Calculated properties

At the r2SCAN meta-GGA level, Ge interstitial at the perfect screw dislocation in Si in Fd-3m, no. 227 (Burgers vector 1/2⟨110⟩, line along ⟨110⟩, core structure: glide set, reconstructed with a double period, one defect per 15.4 Å of line) shows a nearest-neighbour distance of Ge in the bulk, charge state +2 of 2.49 angstrom and a Löwdin atomic charge on Ge in the bulk (q = +2) of 0.24 e.
According to r2SCAN meta-GGA, Ge on C's site at the Lomer edge dislocation in C in Fd-3m (Burgers vector 1/2⟨110⟩, line along ⟨110⟩, glide plane (001), core structure: 5/7 ring, one defect per 10.1 Å of line) (remark: the crystal between the cell's cores is strongly sheared) has a nearest-neighbor distance of Ge at the dislocation core, charge state 0 of 1.85 angstrom, a net atomic charge of Ge at the dislocation core from Löwdin population analysis, charge state 0 of 0.91 e, a distance of the lowest-energy site from the dislocation core centre, charge state 0 of 1.4 angstrom and an excess Voronoi volume of its most stable site in the clean dislocation core, for charge state 0 of 29.4 %.